Computed values

Task: estimate the DFT (r2SCAN) result for HfNb₂S₃ (P-62m).
Answer: density 7.90 g/cm³, energy above competing phases 64 meV/atom, cohesive energy 5.95 eV/atom and states at Fermi level 0.54 per eV per atom

Task: estimate the r2SCAN+rVV10 result for orthorhombic CaSnO₃(010) covered by hexagonal AuSn(10-10) (remark: this method failed a lab check: work of separation).
Answer: work of separation 1.14 J/m²

Task: estimate the r2SCAN with hybrid band edges result for an a-Ba₀.₈Sc₀.₂O₁.₁/4H-SiC stack (remark: a learned potential made the glass; this method failed a lab check: barrier for electrons).
Answer: electron barrier 0.181 eV

Task: estimate the r2SCAN+rVV10 result for tetragonal Ba₃SiO₅(001) covered by cubic BN(100).
Answer: work of separation 2.47 J/m², shortest distance across 1.43 Å and interface dipole 5.78 eV

Q: What does r2SCAN+rVV10 with HSE06 band edges give for I41/amd TiO2(101) on C2221 BaNb2O6(010)?
A: The valence offset (film less substrate) is 0.274 eV and the conduction offset (film less substrate) is -0.476 eV.

Task: estimate the r2SCAN+rVV10 with HSE06 band edges result for a trigonal La₂O₂S(01-11)/orthorhombic YCuS₂(100) junction.
Answer: valence offset (film less substrate) -1.25 eV and conduction offset (film less substrate) 0.178 eV

Task: estimate the r2SCAN+rVV10 result for cubic Fe₃Al(111) covered by hexagonal Mg(0001).
Answer: work of separation 2.34 J/m², shortest distance across 2.58 Å and contact potential 0.0573 eV

Q: What does r2SCAN+rVV10 give for Pt(001) on top of LaInO₃(010)?
A: The spacing is 1.62 Å.

Q: What does r2SCAN+rVV10 with HSE06 band edges give for Fm-3m Ni(100) on Fm-3m HgF2(100) (remark: this method failed a lab check: a barrier's change between two metals on one substrate)?
A: The electron barrier is 0.208 eV and the hole barrier is 2.28 eV.

Q: What does r2SCAN+rVV10 with HSE06 band edges give for a cubic Gd₂O₃(110)/tetragonal CuBSe₂(101) junction (remark: 4f levels left out)?
A: The valence offset (film less substrate) is -2.55 eV and the conduction offset (film less substrate) is 0.497 eV.

Task: estimate the r2SCAN+rVV10 with HSE06 band edges result for P63/mmc Co(0001) on P3121 GaPO4(0001) (remark: this method failed a lab check: a barrier's change between two metals on one substrate).
Answer: electron barrier 2.27 eV and hole barrier 4.44 eV

Q: What does r2SCAN+rVV10 give for Pmmn Ag3Sn(001) on R3c LiNbO3(11-20) (remark: this method failed a lab check: work of separation)?
A: The work of separation is 0.492 J/m².

Q: What does r2SCAN+rVV10 with HSE06 band edges give for a cubic LiF(100)/hexagonal LaSeF(10-10) junction?
A: The valence offset (film less substrate) is -4.55 eV and the conduction offset (film less substrate) is 4.85 eV.

Task: estimate the r2SCAN+rVV10 with HSE06 band edges result for a cubic KI(110)/monoclinic HfO₂(10-1) junction.
Answer: valence offset (film less substrate) 1.60 eV and conduction offset (film less substrate) 0.646 eV

Task: estimate the HSE06+SOC result for the interface of Si₀.₀₃₁₂₅Ge₀.₈₇₅Sn₀.₀₉₃₇₅ with Si on a (110) Si₀.₇₁₈₇₅Ge₀.₂₈₁₂₅ substrate.
Answer: hole barrier from the first layer into the second 1.08 eV and computed second layer's gap 1.04 eV

Task: estimate the r2SCAN with HSE06 band edges result for Au₃Ca/a-Al₂O₃ (remark: a learned potential made the glass; doubtful).
Answer: hole barrier 4.49 eV

Task: estimate the r2SCAN+rVV10 with HSE06 band edges result for Ir(001) on top of Nb₂O₅(100).
Answer: electron barrier 1.14 eV

Q: What does r2SCAN+rVV10 with HSE06 band edges give for a cubic NaCl(110)/cubic Cu₃TaS₄(110) junction, lattice match 2?
A: The valence offset (film less substrate) is -2.64 eV and the conduction offset (film less substrate) is 1.20 eV.

Task: estimate the r2SCAN+rVV10 result for cubic Y₂O₃(110) covered by cubic BeSe(110).
Answer: work of separation 1.91 J/m², shortest distance across 1.53 Å and interface dipole 3.00 eV

Q: What does r2SCAN+rVV10 with HSE06 band edges give for a film of tetragonal In(101) on cubic ZnFe₂O₄(111) (remark: this method failed a lab check: a barrier's change between two metals on one substrate)?
A: The electron barrier is 0.868 eV and the hole barrier is 2.02 eV.

Task: estimate the DFT (r2SCAN) result for an a-Al₀.₅Si₀.₅O₀.₇N₀.₇/4H-SiC stack (remark: a learned potential made the glass).
Answer: insulator density 2.60 g/cm³ and insulator's optical permittivity 3.02

Task: estimate the DFT (r2SCAN) result for ZnSc₄N₃ (P6₃/mmc).
Answer: energy of formation -1.67 eV/atom

Task: estimate the r2SCAN+rVV10 with HSE06 band edges result for W(110) on top of corundum-type Al₂O₃(0001).
Answer: electron barrier 4.87 eV
Measurements on W on Al2O3 find a Schottky barrier for electrons of 3.9 eV (film, STM hot-electron injection).

Q: What does DFT (r2SCAN) give for Nb₂CP MAX phase?
A: The net moment is 0.00 μB/atom.

Q: What does DFT (r2SCAN) give for CaCdHf₂O₆ (Pmc2₁)?
A: The bulk modulus is 179 GPa.

Q: What does DFT (r2SCAN) give for ordered Hf₀.₅Ti₀.₅FeSb (P-4m2)?
A: The bulk modulus is 113 GPa.

Task: estimate the r2SCAN+rVV10 result for orthorhombic MgGeN₂(100) covered by hexagonal Ti(0001) (remark: this method failed a lab check: work of separation).
Answer: work of separation 3.34 J/m²

Q: What does HSE06+SOC give for the interface of GaN with Ga₀.₃₇₅Al₀.₆₂₅N on a (0001) GaN substrate?
A: The electron barrier from the first layer into the second is 0.719 eV, the computed first layer's gap is 3.22 eV and the computed second layer's gap is 4.31 eV.

Q: What does r2SCAN+rVV10 with HSE06 band edges give for Fm-3m SrCl2(110) on R-3m RbSmO2(10-14) (remark: 4f levels left out)?
A: The valence offset (film less substrate) is -1.47 eV and the conduction offset (film less substrate) is 0.291 eV.

Q: What does hybrid DFT (HSE06) give for Tl2Ge2O7 (Fd-3m)?
A: The least vertical distance from the electrons' band to the next, near its edge, in HSE06, up to 5 eV is 3.20 eV.

Q: What does r2SCAN+rVV10 with HSE06 band edges give for ZrSeS on PdS2 (remark: this method failed a lab check: barrier for holes)?
A: The hole barrier from the lower sheet into the upper is -0.0332 eV.

Q: What does r2SCAN+rVV10 with HSE06 band edges give for a film of hexagonal ZrTe(10-10) on cubic CaO(100) (remark: this method failed a lab check: a barrier's change between two metals on one substrate)?
A: The electron barrier is 4.27 eV and the hole barrier is 1.04 eV.